Relaxed structures from a DFT study of Co substituting for Al at the coincidence interface of NiAl(110) with Ta-terminated WC-type TaN(0001)

They can include metastable forms and reference structures, such as a clean host or a free molecule. Learned potentials proposed many of the starting structures, and made any amorphous part.

A periodic cell (Al77CoN60Ni78Ta80, net moment 2 μB), relaxed in r2SCAN with the first 66 atoms held:
296
Lattice="-8.5906 8.0993 0 -5.7271 -12.149 0 -0.0582 0.4346 23.472" pbc="T T T"
Ni -6.718 -8.091 0.208
Ni -8.602 -3.862 0.227
Ni -9.191 -7.837 0.317
Ni -6.102 -4.305 0.259
Ni -3.56 -4.176 0.258
Ni -12.082 -3.805 0.308
Ni -11.728 -0.152 0.332
Ni -0.564 -0.095 0.284
Ni -8.913 0.208 0.302
Ni -9.167 4.173 0.252
Ni -5.968 4.305 0.345
Al -4.942 -9.923 0.364
Al -4.818 -6.424 0.356
Al -10.448 -5.653 0.384
Al -2.179 -2.166 0.442
Al -10.343 -2.115 0.378
Al -7.555 -1.764 0.414
Al -1.997 1.885 0.4
Al -10.459 2.085 0.374
Al -7.443 2.376 0.408
Al -7.668 6.096 0.378
Al -4.993 -2.033 0.492
Ni -3.462 -0.178 0.512
Ni -6.156 0.343 0.475
Al -4.598 2.141 0.517
Al -7.687 -6.005 0.758
N -4.347 -6.405 20.047
N -5.057 -9.253 20.054
N -7.192 -7.238 20.104
N -9.377 -5.212 20.108
N -6.496 -4.389 20.088
N -3.619 -3.574 20.053
N -11.529 -3.186 20.069
N -8.662 -2.391 20.101
N -5.774 -1.571 20.094
N -2.891 -0.736 20.09
N -10.801 -0.348 20.075
N -7.946 0.446 20.101
N -5.075 1.257 20.11
N -2.199 2.089 20.079
N -10.095 2.502 20.054
N -7.24 3.281 20.074
N -4.354 4.089 20.077
N -9.35 5.323 20.077
N -6.504 6.116 20.08
N -8.64 8.171 20.066
Ta -6.258 -10.439 21.516
Ta -8.389 -8.433 21.543
Ta -5.473 -7.631 21.539
Ta -10.57 -6.49 21.504
Ta -4.807 -4.744 21.475
Ta -12.706 -4.4 21.525
Ta -6.971 -2.798 21.55
Ta -4.045 -1.955 21.532
Ta -12.017 -1.556 21.528
Ta -1.183 -1.141 21.531
Ta -9.159 -0.771 21.541
Ta -11.3 1.288 21.519
Ta -8.502 2.066 21.524
Ta -5.632 2.887 21.543
Ta -10.563 4.123 21.522
Ta -7.689 4.861 21.549
Ta -7.681 -5.612 21.599
Ta -9.924 -3.611 21.555
Ta -6.274 0.002 21.598
Ta -3.388 0.92 21.597
Ni -3.376 -6.114 2.346
Ni -11.926 -1.98 2.345
Ni -6.302 -10.125 2.412
Al -4.815 -8.127 2.399
Ni -11.885 -5.95 2.382
Al -4.813 -4.067 2.41
Al -13.406 -4 2.363
Al -1.964 -4.05 2.372
Al -10.447 -3.933 2.407
Ni -8.964 -1.941 2.435
Al -10.431 0.042 2.376
Al -1.958 -0.023 2.434
Ni -9.013 2.112 2.378
Al -7.605 4.172 2.382
Ni -9.122 6.106 2.386
Al -7.706 -8.087 2.471
Ni -6.172 -6.088 2.535
Al -7.596 -3.983 2.474
Ni -6.232 -1.952 2.546
Ni -3.463 -2.022 2.513
Al -7.604 0.117 2.454
Al -4.813 0.053 2.52
Ni -3.345 2.032 2.529
Ni -6.157 2.133 2.495
Al -4.764 4.137 2.461
Ni -9.141 -6.007 2.583
Ni -11.935 -3.978 4.391
Ni -3.365 -3.996 4.413
Al -13.371 -1.987 4.398
Al -10.479 -1.985 4.421
Ni -11.9 0.026 4.394
Ni -0.493 0.023 4.424
Al -10.491 2.065 4.394
Ni -9.066 4.103 4.38
Al -7.634 6.122 4.415
Al -7.652 -10.095 4.488
Ni -9.109 -8.053 4.52
Ni -6.227 -8.063 4.456
Al -4.751 -6.06 4.457
Al -10.545 -6.023 4.53
Al -7.658 -6.047 4.524
Ni -6.225 -4.051 4.484
Ni -9.065 -4.022 4.494
Al -7.64 -1.994 4.539
Al -4.822 -1.991 4.542
Al -1.928 -1.996 4.454
Ni -9.044 0.043 4.463
Ni -3.379 0.017 4.518
Ni -6.231 0.054 4.545
Al -7.643 2.083 4.48
Al -4.789 2.063 4.536
Ni -6.209 4.081 4.469
Ni -6.193 -10.071 6.442
Al -4.742 -8.069 6.421
Ni -3.33 -6.019 6.428
Al -13.375 -4.018 6.419
Al -4.818 -4.015 6.441
Ni -11.92 -2.012 6.429
Al -10.498 0.021 6.442
Al -10.488 4.086 6.416
Al -7.646 -8.061 6.506
Ni -6.202 -6.065 6.512
Ni -11.975 -6.04 6.527
Al -10.517 -4.043 6.496
Ni -9.092 -2.021 6.523
Ni -3.353 -1.995 6.515
Al -1.919 0.039 6.464
Ni -9.088 2.05 6.481
Ni -3.353 2.069 6.52
Al -7.641 4.065 6.477
Ni -9.057 6.104 6.455
Ni -9.094 -6.059 6.581
Al -7.65 -4.028 6.559
Ni -6.22 -1.994 6.615
Al -7.66 0.013 6.556
Al -4.786 0.024 6.578
Ni -6.225 2.029 6.56
Al -4.81 4.074 6.561
Ni -3.403 -4.031 8.309
Ni -6.119 -8.038 8.447
Al -13.343 -2.008 8.447
Ni -11.906 -0.024 8.43
Ni -0.495 0.063 8.416
Ni -9.082 4.026 8.447
Al -7.607 -10.028 8.506
Al -4.744 -6.025 8.497
Ni -12.025 -4.086 8.461
Al -10.528 -2.086 8.532
Al -1.872 -1.969 8.496
Ni -9.166 -0.027 8.537
Ni -3.258 0.057 8.539
Al -10.562 2.019 8.482
Al -7.692 6.035 8.544
Ni -9.035 -8.043 8.575
Al -10.571 -6.115 8.575
Al -7.605 -6.003 8.572
Ni -9.125 -4.07 8.596
Ni -6.137 -4.007 8.559
Al -7.675 -2.02 8.61
Ni -6.23 0.02 8.623
Al -7.707 1.984 8.559
Al -4.732 2.046 8.586
Ni -6.276 3.982 8.62
Al -4.723 -1.98 8.656
Al -2.114 -3.977 10.206
Ni -6.115 -9.854 10.443
Al -13.592 -4.095 10.45
Al -4.593 -8.039 10.454
Al -7.417 -7.841 10.532
Al -10.747 -4.317 10.536
Ni -11.975 -2.297 10.501
Al -1.846 0.266 10.545
Ni -6.009 -5.869 10.579
Ni -3.535 -5.85 10.648
Al -7.581 -4.023 10.58
Al -10.592 -0.154 10.555
Al -4.653 -0.07 10.583
Al -7.825 0.184 10.595
Ni -6.043 1.891 10.614
Al -7.746 3.696 10.602
Al -4.744 4.123 10.581
Ni -9.037 -6.005 10.677
Co -4.689 -3.576 10.673
Ni -9.144 -2.144 10.68
Ni -6.356 -1.776 10.686
Ni -9.631 2.052 10.748
Ni -3.205 2.236 10.653
Ni -9.043 5.799 10.693
Ni -6.503 5.913 10.706
Ni -2.907 -1.784 10.758
Ta -6.278 -10.518 12.825
Ta -11.991 -1.497 12.84
Ta -10.539 4.111 12.824
Ta -8.499 -8.45 12.903
Ta -5.622 -7.63 12.883
Ta -10.551 -6.398 12.891
Ta -7.682 -5.66 12.884
Ta -4.853 -4.837 12.853
Ta -12.63 -4.382 12.892
Ta -9.778 -3.55 12.897
Ta -6.992 -2.765 12.919
Ta -4.209 -1.992 12.861
Ta -1.23 -1.178 12.881
Ta -9.119 -0.716 12.916
Ta -6.282 0.073 12.905
Ta -3.423 0.851 12.892
Ta -11.243 1.287 12.875
Ta -8.333 2.085 12.889
Ta -5.569 2.912 12.905
Ta -7.662 4.974 12.947
N -5.077 -9.262 14.319
N -4.354 -6.425 14.33
N -9.344 -5.198 14.349
N -6.502 -4.404 14.344
N -3.649 -3.585 14.308
N -11.482 -3.156 14.336
N -2.928 -0.765 14.328
N -10.79 -0.334 14.347
N -2.22 2.073 14.331
N -10.054 2.486 14.321
N -9.354 5.335 14.338
N -8.636 8.156 14.33
N -7.236 -7.242 14.359
N -8.644 -2.353 14.369
N -5.796 -1.559 14.365
N -7.916 0.469 14.377
N -5.067 1.277 14.356
N -7.206 3.317 14.379
N -4.363 4.127 14.37
N -6.476 6.149 14.366
Ta -6.26 -10.471 15.748
Ta -10.556 4.112 15.738
Ta -8.411 -8.449 15.775
Ta -5.547 -7.64 15.756
Ta -10.551 -6.411 15.781
Ta -7.692 -5.609 15.777
Ta -4.829 -4.802 15.75
Ta -12.698 -4.383 15.763
Ta -9.836 -3.577 15.775
Ta -6.975 -2.775 15.784
Ta -4.113 -1.966 15.759
Ta -11.987 -1.555 15.752
Ta -1.251 -1.152 15.759
Ta -9.123 -0.742 15.784
Ta -6.259 0.062 15.787
Ta -3.397 0.865 15.772
Ta -11.272 1.28 15.756
Ta -8.406 2.092 15.776
Ta -5.543 2.898 15.785
Ta -7.69 4.927 15.785
N -5.067 -9.255 17.196
N -7.216 -7.229 17.218
N -4.353 -6.421 17.194
N -9.357 -5.205 17.224
N -6.503 -4.399 17.216
N -3.631 -3.582 17.193
N -11.508 -3.177 17.208
N -8.646 -2.371 17.226
N -5.781 -1.561 17.223
N -2.917 -0.748 17.212
N -10.795 -0.344 17.208
N -7.929 0.462 17.226
N -5.064 1.27 17.229
N -2.202 2.081 17.211
N -10.08 2.494 17.198
N -7.214 3.296 17.224
N -4.351 4.104 17.223
N -9.365 5.326 17.205
N -6.496 6.138 17.217
N -8.644 8.162 17.2
Ta -6.259 -10.465 18.642
Ta -5.544 -7.629 18.645
Ta -4.829 -4.795 18.632
Ta -12.703 -4.396 18.648
Ta -11.989 -1.558 18.644
Ta -11.274 1.279 18.639
Ta -10.554 4.117 18.635
Ta -8.407 -8.446 18.662
Ta -10.556 -6.426 18.658
Ta -7.692 -5.612 18.68
Ta -9.842 -3.59 18.666
Ta -6.98 -2.777 18.669
Ta -4.108 -1.957 18.654
Ta -1.246 -1.149 18.651
Ta -9.127 -0.756 18.665
Ta -6.26 0.053 18.68
Ta -3.395 0.869 18.672
Ta -8.413 2.078 18.657
Ta -5.547 2.882 18.669
Ta -7.694 4.917 18.658

A periodic cell (Al77CoN60Ni78Ta80, net moment 2 μB), relaxed in r2SCAN with the first 66 atoms held:
296
Lattice="-8.5906 8.0993 0 -5.7271 -12.149 0 -0.0582 0.4346 23.472" pbc="T T T"
Ni -6.718 -8.091 0.208
Ni -8.602 -3.862 0.227
Ni -9.191 -7.837 0.317
Ni -6.102 -4.305 0.259
Ni -3.56 -4.176 0.258
Ni -12.082 -3.805 0.308
Ni -11.728 -0.152 0.332
Ni -0.564 -0.095 0.284
Ni -8.913 0.208 0.302
Ni -9.167 4.173 0.252
Ni -5.968 4.305 0.345
Al -4.942 -9.923 0.364
Al -4.818 -6.424 0.356
Al -10.448 -5.653 0.384
Al -2.179 -2.166 0.442
Al -10.343 -2.115 0.378
Al -7.555 -1.764 0.414
Al -1.997 1.885 0.4
Al -10.459 2.085 0.374
Al -7.443 2.376 0.408
Al -7.668 6.096 0.378
Al -4.993 -2.033 0.492
Ni -3.462 -0.178 0.512
Ni -6.156 0.343 0.475
Al -4.598 2.141 0.517
Al -7.687 -6.005 0.758
N -4.347 -6.405 20.047
N -5.057 -9.253 20.054
N -7.192 -7.238 20.104
N -9.377 -5.212 20.108
N -6.496 -4.389 20.088
N -3.619 -3.574 20.053
N -11.529 -3.186 20.069
N -8.662 -2.391 20.101
N -5.774 -1.571 20.094
N -2.891 -0.736 20.09
N -10.801 -0.348 20.075
N -7.946 0.446 20.101
N -5.075 1.257 20.11
N -2.199 2.089 20.079
N -10.095 2.502 20.054
N -7.24 3.281 20.074
N -4.354 4.089 20.077
N -9.35 5.323 20.077
N -6.504 6.116 20.08
N -8.64 8.171 20.066
Ta -6.258 -10.439 21.516
Ta -8.389 -8.433 21.543
Ta -5.473 -7.631 21.539
Ta -10.57 -6.49 21.504
Ta -4.807 -4.744 21.475
Ta -12.706 -4.4 21.525
Ta -6.971 -2.798 21.55
Ta -4.045 -1.955 21.532
Ta -12.017 -1.556 21.528
Ta -1.183 -1.141 21.531
Ta -9.159 -0.771 21.541
Ta -11.3 1.288 21.519
Ta -8.502 2.066 21.524
Ta -5.632 2.887 21.543
Ta -10.563 4.123 21.522
Ta -7.689 4.861 21.549
Ta -7.681 -5.612 21.599
Ta -9.924 -3.611 21.555
Ta -6.274 0.002 21.598
Ta -3.388 0.92 21.597
Ni -11.925 -1.965 2.343
Ni -6.303 -10.1 2.413
Al -4.814 -8.109 2.4
Ni -3.378 -6.096 2.352
Ni -11.882 -5.929 2.374
Al -13.408 -3.98 2.359
Al -4.806 -4.043 2.417
Al -1.968 -4.033 2.375
Al -10.44 -3.915 2.403
Ni -8.96 -1.919 2.431
Al -1.958 0.001 2.431
Al -10.432 0.062 2.377
Ni -9.017 2.132 2.381
Al -7.602 4.188 2.376
Ni -9.125 6.123 2.379
Al -7.696 -8.059 2.48
Ni -6.164 -6.061 2.544
Al -7.579 -3.958 2.472
Ni -3.46 -2 2.514
Ni -6.221 -1.921 2.543
Al -7.602 0.142 2.453
Al -4.804 0.082 2.521
Ni -3.338 2.067 2.53
Ni -6.147 2.153 2.496
Al -4.751 4.164 2.454
Ni -9.125 -5.978 2.586
Ni -3.361 -3.95 4.432
Ni -11.935 -3.936 4.378
Al -1.92 -1.953 4.448
Al -13.372 -1.943 4.397
Al -10.478 -1.94 4.414
Ni -11.902 0.064 4.394
Ni -0.493 0.062 4.42
Al -10.487 2.109 4.405
Ni -9.063 4.145 4.367
Ni -6.189 4.131 4.44
Al -7.627 6.165 4.399
Al -7.65 -10.046 4.493
Ni -9.1 -8.005 4.528
Ni -6.22 -8.018 4.468
Al -10.533 -5.973 4.522
Al -7.645 -5.997 4.532
Al -4.743 -6.01 4.473
Ni -9.053 -3.972 4.479
Ni -6.206 -4 4.506
Al -7.635 -1.943 4.526
Al -4.811 -1.942 4.545
Ni -9.042 0.091 4.464
Ni -6.222 0.103 4.544
Ni -3.369 0.067 4.517
Al -7.633 2.128 4.478
Al -4.782 2.112 4.546
Ni -6.196 -9.993 6.446
Al -4.74 -7.99 6.439
Ni -3.318 -5.941 6.444
Al -13.372 -3.939 6.402
Ni -11.921 -1.93 6.421
Al -10.491 0.1 6.444
Al -7.604 4.142 6.423
Al -10.477 4.156 6.423
Ni -9.037 6.176 6.438
Al -7.641 -7.986 6.526
Ni -11.959 -5.954 6.509
Ni -6.191 -5.984 6.53
Al -10.51 -3.964 6.469
Al -4.788 -3.937 6.494
Ni -9.085 -1.945 6.503
Ni -3.325 -1.925 6.506
Al -1.908 0.111 6.461
Ni -9.058 2.13 6.493
Ni -3.345 2.139 6.537
Ni -9.088 -5.985 6.579
Al -7.644 -3.96 6.554
Ni -6.235 -1.922 6.58
Al -7.658 0.093 6.562
Al -4.779 0.099 6.569
Ni -6.23 2.096 6.594
Al -4.802 4.141 6.564
Ni -8.989 4.164 8.345
Ni -12.021 -3.962 8.418
Ni -3.335 -3.895 8.422
Al -13.361 -1.89 8.444
Ni -11.894 0.092 8.446
Ni -0.476 0.161 8.404
Al -7.596 -9.944 8.534
Ni -6.124 -7.923 8.483
Al -4.723 -5.916 8.505
Al -10.524 -1.985 8.5
Al -1.83 -1.882 8.486
Ni -9.151 0.069 8.544
Ni -3.241 0.134 8.536
Al -10.523 2.119 8.473
Al -7.651 6.149 8.534
Ni -9.046 -7.967 8.602
Al -10.57 -6.031 8.567
Al -7.615 -5.919 8.584
Ni -9.139 -3.985 8.565
Ni -6.158 -3.89 8.603
Al -7.69 -1.943 8.592
Al -4.727 -1.868 8.558
Ni -6.233 0.089 8.62
Al -4.738 2.115 8.601
Ni -6.281 4.098 8.583
Al -7.694 2.1 8.661
Al -10.367 4.144 10.204
Al -13.568 -3.969 10.436
Ni -11.993 -2.168 10.437
Ni -6.113 -9.732 10.5
Al -4.573 -7.911 10.473
Al -10.776 -4.178 10.494
Al -1.832 0.283 10.543
Al -7.451 -7.721 10.558
Ni -5.948 -5.794 10.607
Ni -3.411 -5.74 10.592
Al -7.683 -4.028 10.579
Al -4.662 -3.61 10.574
Ni -6.362 -1.788 10.643
Al -10.58 -0.124 10.556
Al -4.633 -0.093 10.581
Al -7.807 0.199 10.6
Al -4.814 4.116 10.582
Ni -9.215 -5.956 10.697
Ni -9.158 -2.11 10.665
Ni -2.873 -1.843 10.698
Ni -5.991 1.863 10.662
Ni -3.196 2.266 10.661
Co -7.675 3.649 10.727
Ni -8.921 5.928 10.694
Ni -6.428 5.976 10.693
Ni -9.573 1.999 10.762
Ta -6.291 -10.527 12.837
Ta -11.995 -1.51 12.826
Ta -10.579 4.101 12.821
Ta -8.505 -8.462 12.908
Ta -5.644 -7.653 12.893
Ta -10.559 -6.412 12.9
Ta -7.689 -5.673 12.881
Ta -4.852 -4.877 12.919
Ta -12.642 -4.402 12.881
Ta -9.776 -3.568 12.891
Ta -6.981 -2.782 12.902
Ta -4.186 -1.999 12.874
Ta -1.25 -1.186 12.878
Ta -9.119 -0.721 12.908
Ta -6.275 0.054 12.907
Ta -3.431 0.852 12.889
Ta -11.265 1.278 12.875
Ta -8.335 2.085 12.883
Ta -5.568 2.903 12.922
Ta -7.668 4.951 12.885
N -5.082 -9.276 14.322
N -9.351 -5.21 14.349
N -3.657 -3.597 14.322
N -11.488 -3.169 14.326
N -2.934 -0.773 14.329
N -10.795 -0.345 14.34
N -2.225 2.065 14.337
N -10.063 2.476 14.319
N -9.36 5.321 14.325
N -8.644 8.142 14.327
N -7.244 -7.251 14.364
N -4.36 -6.444 14.351
N -6.509 -4.417 14.352
N -8.641 -2.363 14.358
N -5.799 -1.574 14.362
N -7.916 0.461 14.372
N -5.072 1.267 14.361
N -7.212 3.308 14.373
N -4.368 4.116 14.38
N -6.489 6.134 14.358
Ta -11.99 -1.565 15.747
Ta -10.558 4.103 15.737
Ta -6.264 -10.481 15.75
Ta -8.416 -8.456 15.78
Ta -5.552 -7.651 15.763
Ta -10.557 -6.418 15.782
Ta -7.699 -5.617 15.779
Ta -4.834 -4.811 15.768
Ta -12.703 -4.393 15.758
Ta -9.84 -3.584 15.771
Ta -6.98 -2.784 15.782
Ta -4.117 -1.975 15.764
Ta -1.254 -1.162 15.757
Ta -9.125 -0.751 15.778
Ta -6.262 0.053 15.786
Ta -3.401 0.858 15.774
Ta -11.274 1.269 15.757
Ta -8.41 2.084 15.772
Ta -5.548 2.891 15.79
Ta -7.696 4.919 15.772
N -5.068 -9.263 17.198
N -7.219 -7.235 17.221
N -4.354 -6.429 17.201
N -9.361 -5.209 17.224
N -6.508 -4.404 17.22
N -3.633 -3.587 17.198
N -11.511 -3.183 17.205
N -8.649 -2.376 17.223
N -5.784 -1.567 17.224
N -2.92 -0.754 17.212
N -10.797 -0.351 17.206
N -7.931 0.457 17.224
N -5.067 1.263 17.23
N -2.206 2.075 17.213
N -10.082 2.489 17.197
N -7.218 3.292 17.22
N -4.355 4.099 17.226
N -9.367 5.32 17.201
N -6.502 6.132 17.213
N -8.646 8.155 17.199
Ta -6.26 -10.469 18.642
Ta -5.545 -7.633 18.648
Ta -4.83 -4.798 18.637
Ta -12.705 -4.4 18.646
Ta -11.99 -1.562 18.643
Ta -1.247 -1.152 18.65
Ta -11.274 1.275 18.64
Ta -10.555 4.114 18.635
Ta -8.409 -8.449 18.663
Ta -10.558 -6.429 18.658
Ta -7.694 -5.615 18.682
Ta -9.844 -3.593 18.664
Ta -6.982 -2.78 18.669
Ta -4.11 -1.96 18.656
Ta -9.128 -0.759 18.663
Ta -6.261 0.05 18.68
Ta -3.397 0.866 18.673
Ta -8.414 2.075 18.655
Ta -5.549 2.879 18.67
Ta -7.696 4.915 18.654

A periodic cell (Al77CoN60Ni78Ta80, net moment 1.8 μB), relaxed in r2SCAN with the first 66 atoms held:
296
Lattice="-8.5906 8.0993 0 -5.7271 -12.149 0 -0.0582 0.4346 23.472" pbc="T T T"
Ni -6.718 -8.091 0.208
Ni -8.602 -3.862 0.227
Ni -9.191 -7.837 0.317
Ni -6.102 -4.305 0.259
Ni -3.56 -4.176 0.258
Ni -12.082 -3.805 0.308
Ni -11.728 -0.152 0.332
Ni -0.564 -0.095 0.284
Ni -8.913 0.208 0.302
Ni -9.167 4.173 0.252
Ni -5.968 4.305 0.345
Al -4.942 -9.923 0.364
Al -4.818 -6.424 0.356
Al -10.448 -5.653 0.384
Al -2.179 -2.166 0.442
Al -10.343 -2.115 0.378
Al -7.555 -1.764 0.414
Al -1.997 1.885 0.4
Al -10.459 2.085 0.374
Al -7.443 2.376 0.408
Al -7.668 6.096 0.378
Al -4.993 -2.033 0.492
Ni -3.462 -0.178 0.512
Ni -6.156 0.343 0.475
Al -4.598 2.141 0.517
Al -7.687 -6.005 0.758
N -4.347 -6.405 20.047
N -5.057 -9.253 20.054
N -7.192 -7.238 20.104
N -9.377 -5.212 20.108
N -6.496 -4.389 20.088
N -3.619 -3.574 20.053
N -11.529 -3.186 20.069
N -8.662 -2.391 20.101
N -5.774 -1.571 20.094
N -2.891 -0.736 20.09
N -10.801 -0.348 20.075
N -7.946 0.446 20.101
N -5.075 1.257 20.11
N -2.199 2.089 20.079
N -10.095 2.502 20.054
N -7.24 3.281 20.074
N -4.354 4.089 20.077
N -9.35 5.323 20.077
N -6.504 6.116 20.08
N -8.64 8.171 20.066
Ta -6.258 -10.439 21.516
Ta -8.389 -8.433 21.543
Ta -5.473 -7.631 21.539
Ta -10.57 -6.49 21.504
Ta -4.807 -4.744 21.475
Ta -12.706 -4.4 21.525
Ta -6.971 -2.798 21.55
Ta -4.045 -1.955 21.532
Ta -12.017 -1.556 21.528
Ta -1.183 -1.141 21.531
Ta -9.159 -0.771 21.541
Ta -11.3 1.288 21.519
Ta -8.502 2.066 21.524
Ta -5.632 2.887 21.543
Ta -10.563 4.123 21.522
Ta -7.689 4.861 21.549
Ta -7.681 -5.612 21.599
Ta -9.924 -3.611 21.555
Ta -6.274 0.002 21.598
Ta -3.388 0.92 21.597
Ni -3.385 -6.109 2.35
Ni -11.934 -1.974 2.347
Ni -6.307 -10.118 2.411
Al -4.826 -8.122 2.397
Ni -11.891 -5.948 2.379
Al -4.821 -4.061 2.415
Al -13.41 -3.996 2.36
Al -1.974 -4.046 2.374
Al -10.46 -3.928 2.411
Ni -8.976 -1.935 2.435
Al -10.441 0.048 2.378
Al -1.962 -0.02 2.429
Ni -9.023 2.117 2.38
Al -7.61 4.172 2.38
Ni -9.124 6.107 2.38
Al -7.713 -8.082 2.47
Ni -6.18 -6.081 2.543
Al -7.607 -3.979 2.481
Ni -3.47 -2.019 2.51
Ni -6.242 -1.95 2.544
Al -7.614 0.122 2.455
Al -4.82 0.055 2.518
Ni -3.35 2.034 2.528
Ni -6.161 2.133 2.496
Al -4.766 4.14 2.458
Ni -9.148 -5.999 2.581
Al -4.8 -10.075 4.404
Ni -11.956 -3.967 4.399
Ni -3.376 -3.984 4.426
Al -10.502 -1.974 4.429
Al -1.931 -1.991 4.444
Ni -11.922 0.032 4.39
Ni -0.498 0.029 4.415
Al -10.508 2.076 4.4
Ni -9.075 4.11 4.378
Al -7.64 6.128 4.409
Al -7.661 -10.086 4.485
Ni -9.117 -8.046 4.521
Ni -6.242 -8.05 4.455
Al -10.557 -6.012 4.528
Al -7.673 -6.034 4.526
Al -4.763 -6.045 4.466
Ni -9.089 -4.011 4.498
Ni -6.236 -4.038 4.499
Al -7.665 -1.982 4.534
Al -4.833 -1.983 4.537
Ni -3.382 0.023 4.506
Ni -9.066 0.057 4.468
Ni -6.245 0.061 4.545
Al -7.652 2.089 4.478
Al -4.793 2.069 4.537
Ni -6.209 4.087 4.455
Al -4.774 -8.047 6.43
Ni -3.351 -5.996 6.442
Al -13.404 -4 6.426
Ni -11.962 -1.99 6.442
Al -10.527 0.039 6.446
Al -1.922 0.048 6.444
Al -10.505 4.099 6.428
Al -7.634 4.075 6.45
Ni -9.06 6.106 6.445
Ni -6.229 -10.049 6.453
Al -7.664 -8.043 6.512
Ni -11.99 -6.021 6.525
Ni -6.222 -6.035 6.515
Al -10.555 -4.02 6.503
Al -4.823 -3.989 6.468
Ni -9.127 -2.002 6.531
Ni -3.347 -1.981 6.496
Ni -9.105 2.067 6.479
Ni -3.348 2.081 6.528
Ni -9.117 -6.035 6.583
Al -7.679 -4.004 6.554
Ni -6.258 -1.971 6.583
Al -7.686 0.03 6.556
Al -4.798 0.042 6.553
Ni -6.232 2.034 6.565
Al -4.818 4.087 6.556
Ni -3.411 -3.962 8.387
Ni -11.949 0.001 8.431
Ni -0.535 0.053 8.4
Ni -9.038 4.039 8.396
Ni -6.175 -7.997 8.456
Al -4.768 -5.991 8.498
Ni -12.092 -4.059 8.478
Al -10.592 -2.066 8.543
Al -13.425 -1.984 8.473
Al -1.859 -1.953 8.493
Ni -9.201 -0.019 8.55
Ni -3.278 0.056 8.475
Al -10.577 2.027 8.479
Al -7.697 6.059 8.55
Al -7.633 -10.063 8.579
Ni -9.048 -8.019 8.568
Al -10.597 -6.084 8.58
Al -7.639 -5.959 8.575
Ni -9.165 -4.03 8.584
Ni -6.186 -3.945 8.569
Al -7.707 -1.986 8.602
Al -4.752 -1.914 8.563
Ni -6.231 0.045 8.619
Al -7.715 1.986 8.557
Al -4.729 2.057 8.589
Ni -6.278 3.993 8.599
Al -10.548 4.052 10.19
Al -4.639 -8.012 10.44
Ni -6.211 -9.771 10.525
Al -7.473 -7.753 10.541
Al -10.813 -4.237 10.525
Al -13.799 -4.056 10.515
Ni -12.11 -2.277 10.501
Ni -6.009 -5.823 10.594
Ni -3.51 -5.839 10.644
Al -7.683 -4.016 10.575
Al -4.753 -3.649 10.566
Ni -2.94 -1.945 10.645
Ni -6.345 -1.756 10.649
Al -10.637 -0.173 10.561
Al -4.566 -0.073 10.573
Al -7.833 0.188 10.59
Ni -6.024 1.866 10.622
Al -7.709 3.684 10.6
Al -4.762 4.124 10.578
Ni -9.157 -5.955 10.696
Ni -9.179 -2.121 10.665
Co -1.924 0.175 10.657
Ni -3.217 2.28 10.674
Ni -9.012 5.778 10.69
Ni -6.479 5.943 10.697
Ni -9.616 1.979 10.761
Ta -6.252 -10.522 12.847
Ta -4.165 -1.98 12.849
Ta -11.976 -1.503 12.846
Ta -1.227 -1.158 12.837
Ta -10.539 4.111 12.822
Ta -8.486 -8.448 12.907
Ta -5.618 -7.633 12.886
Ta -10.552 -6.403 12.896
Ta -7.676 -5.662 12.884
Ta -4.836 -4.87 12.926
Ta -12.627 -4.378 12.89
Ta -9.764 -3.561 12.889
Ta -6.966 -2.774 12.9
Ta -9.108 -0.718 12.907
Ta -6.261 0.067 12.891
Ta -3.39 0.879 12.883
Ta -11.24 1.283 12.883
Ta -8.319 2.085 12.889
Ta -5.561 2.912 12.907
Ta -7.662 4.972 12.942
N -5.066 -9.264 14.329
N -9.339 -5.202 14.349
N -3.64 -3.586 14.312
N -11.474 -3.16 14.336
N -5.784 -1.564 14.349
N -2.918 -0.76 14.315
N -2.206 2.075 14.338
N -10.046 2.484 14.32
N -9.35 5.333 14.329
N -8.628 8.151 14.332
N -7.229 -7.243 14.363
N -4.343 -6.436 14.354
N -6.495 -4.408 14.351
N -8.63 -2.357 14.358
N -10.778 -0.337 14.35
N -7.904 0.466 14.368
N -5.06 1.276 14.351
N -7.2 3.316 14.378
N -4.357 4.125 14.373
N -6.475 6.148 14.367
Ta -1.245 -1.155 15.749
Ta -10.548 4.111 15.737
Ta -6.253 -10.472 15.753
Ta -8.406 -8.45 15.778
Ta -5.541 -7.643 15.764
Ta -10.547 -6.412 15.783
Ta -7.688 -5.611 15.78
Ta -4.822 -4.802 15.767
Ta -12.692 -4.385 15.763
Ta -9.828 -3.578 15.772
Ta -6.967 -2.777 15.779
Ta -4.105 -1.967 15.754
Ta -11.978 -1.557 15.755
Ta -9.113 -0.746 15.779
Ta -6.251 0.06 15.78
Ta -3.392 0.865 15.768
Ta -11.262 1.277 15.761
Ta -8.399 2.09 15.774
Ta -5.538 2.896 15.785
Ta -7.686 4.926 15.782
N -5.061 -9.256 17.2
N -7.212 -7.23 17.221
N -4.347 -6.424 17.202
N -9.353 -5.205 17.224
N -6.5 -4.399 17.219
N -3.626 -3.58 17.196
N -11.502 -3.178 17.209
N -8.64 -2.372 17.223
N -5.775 -1.562 17.219
N -2.913 -0.75 17.207
N -10.788 -0.346 17.209
N -7.922 0.461 17.223
N -5.06 1.268 17.226
N -2.199 2.08 17.212
N -10.074 2.494 17.199
N -7.21 3.295 17.223
N -4.348 4.102 17.224
N -9.361 5.326 17.201
N -6.494 6.136 17.217
N -8.641 8.16 17.199
Ta -6.257 -10.466 18.643
Ta -5.542 -7.63 18.648
Ta -4.826 -4.795 18.637
Ta -12.701 -4.397 18.648
Ta -11.985 -1.559 18.645
Ta -1.244 -1.149 18.649
Ta -11.27 1.278 18.641
Ta -10.552 4.117 18.635
Ta -8.405 -8.447 18.663
Ta -10.554 -6.427 18.659
Ta -7.69 -5.612 18.682
Ta -9.839 -3.591 18.665
Ta -6.977 -2.777 18.668
Ta -4.106 -1.957 18.653
Ta -9.123 -0.757 18.664
Ta -6.257 0.052 18.678
Ta -3.393 0.869 18.671
Ta -8.41 2.077 18.656
Ta -5.545 2.881 18.669
Ta -7.693 4.917 18.657
